Computed values

PBE predicts that Mg at the Mn position (MgMn) in ilmenite-type NiMnO3 (dopant: Mg, 12.5%) (remark: not the ground state) has a total spin magnetic moment of the cell of 35 μ_B and a largest atomic spin magnetic moment of 2.914 μ_B. WC gives Mn substituting for Sc (site 2 of 2) in ScAlO3 (space group R3) (1 in 8) a total spin magnetic moment of the cell of 4 μ_B and a largest atomic spin magnetic moment of 3.494 μ_B. WC predicts that a neutral Na vacancy (4-fold site) in Na3BN2 (space group P21/c) (24-atom cell) has a total spin magnetic moment of the cell of 1 μ_B and a largest atomic spin magnetic moment of 0.163 μ_B. LDA gives Al substituting for Si in GeSiO4 (space group Cc) (25% Al) a total spin magnetic moment of the cell of 1 μ_B and a largest atomic spin magnetic moment of 0.126 μ_B. vdW-DF-C09 gives Sb at the S position (SbS) in ordered CdS0.5Te0.5 (space group P3m1) (with 16.7% antimony and +3% equibiaxial strain parallel to (0001) in the ordered crystal's frame) (remark: doubtful: the moment doesn't fit the electron count, so bands are partly filled on this k-mesh) a total spin magnetic moment of the cell of 0.543 μ_B and a largest atomic spin magnetic moment of 0.217 μ_B. PBE+D3 predicts that a neutral F vacancy defect (VF) in rutile magnesium fluoride (24 atoms/cell) has a total spin magnetic moment of the cell of 1 μ_B and a largest atomic spin magnetic moment of 0.038 μ_B. WC predicts that C at the N position (CN) (site 4 of 4) in GeSi2N4 (space group R3m) (1/16 substitution) (remark: doubtful) has a total spin magnetic moment of the cell of 0.375 μ_B and a largest atomic spin magnetic moment of 0.198 μ_B. PBE gives Hf at the Ce position (HfCe) in ZnCuCeP2 (space group P3m1) (dopant: Hf, 25%) (remark: doubtful: the moment doesn't fit the electron count, so bands are partly filled on this k-mesh) a total spin magnetic moment of the cell of 3.262 μ_B and a largest atomic spin magnetic moment of 0.820 μ_B. PBE predicts that a neutral Ge vacancy defect (VGe) (site 2 of 2) in GeSi5 (space group P3m1) (48 atoms/cell) (remark: doubtful) has a total spin magnetic moment of the cell of 0.222 μ_B and a largest atomic spin magnetic moment of 0.026 μ_B. LDA predicts that P at the O position (PO) in a sheet of H2CdO2 (dopant: P, 25%) (remark: doubtful) has a total spin magnetic moment of the cell of 0.143 μ_B and a largest atomic spin magnetic moment of 0.049 μ_B. PBE0 predicts that a neutral Zn vacancy in BaZnAsF (space group P4/nmm) (32-atom cell) (remark: doubtful) has a total spin magnetic moment of the cell of 0.000 μ_B. PBEsol predicts that P at the Se position (PSe) in a sheet of molybdenum diselenide (dopant: P, 7.14%) has a total spin magnetic moment of the cell of 1 μ_B and a largest atomic spin magnetic moment of 0.212 μ_B. PBE predicts that a neutral F interstitial (F_i) in Mg4S2SeTe (space group P3m1) (32 atoms/cell) (remark: doubtful: the moment doesn't fit the electron count, so bands are partly filled on this k-mesh) has a total spin magnetic moment of the cell of 0.560 μ_B and a largest atomic spin magnetic moment of 0.124 μ_B. PBEsol gives Pb at the Al position (PbAl) in AlCo4Ti (space group F-43m) (1/4 substitution) (remark: doubtful) a total spin magnetic moment of the cell of 6.082 μ_B. PBEsol predicts that F substituting for O in RbAuO (space group I4/mmm) (8.33% F) has a total spin magnetic moment of the cell of 1 μ_B and a largest atomic spin magnetic moment of 0.144 μ_B. r²SCAN predicts that a neutral P vacancy (site 2 of 2) in Al4P3As (space group Amm2) (32-atom cell) has a total spin magnetic moment of the cell of 1 μ_B and a largest atomic spin magnetic moment of 0.079 μ_B. PBE predicts that N at the O position (NO) (next to 2 Nb) in NbRuBa2O6 (space group P4/mmm) (dopant: N, 8.33%) (remark: doubtful) has a total spin magnetic moment of the cell of 2.843 μ_B and a largest atomic spin magnetic moment of 0.996 μ_B. LDA gives a neutral N vacancy defect (VN) (next to 1 Ge and 2 Si) in ordered Ge0.5Si2.5N4 (space group I-4) (28 atoms/cell) a total spin magnetic moment of the cell of 0.999 μ_B and a largest atomic spin magnetic moment of 0.155 μ_B. TPSS gives Zr substituting for Y in rock-salt YN (space group Fm-3m) (25% Zr) (remark: doubtful) a total spin magnetic moment of the cell of 0.184 μ_B and a largest atomic spin magnetic moment of 0.050 μ_B. PBEsol gives N at the O position (NO) in a sheet of thallium(I) oxide (1/12 substitution) a total spin magnetic moment of the cell of 1 μ_B and a largest atomic spin magnetic moment of 0.470 μ_B. PBEsol+D3(BJ) gives O substituting for N in willemite-II Si3N4 (space group I-43d) (1 in 16) (remark: doubtful) a total spin magnetic moment of the cell of 0.252 μ_B and a largest atomic spin magnetic moment of 0.027 μ_B. PBE gives C substituting for N in Ge3N4 (space group I-43d) (1 in 16) a total spin magnetic moment of the cell of 0.999 μ_B and a largest atomic spin magnetic moment of 0.365 μ_B. PBE predicts that Cd at the Al position (CdAl) (site 1 of 2) in Al2InScO6 (space group R3) (1/8 substitution) (remark: doubtful) has a total spin magnetic moment of the cell of 0.998 μ_B. PBEsol gives a neutral Ge vacancy defect (VGe) (site 5 of 6) in SnSi5Ge6 (space group P3m1) (48 atoms/cell) (remark: doubtful: the moment doesn't fit the electron count, so bands are partly filled on this k-mesh) a total spin magnetic moment of the cell of 1.121 μ_B and a largest atomic spin magnetic moment of 0.089 μ_B.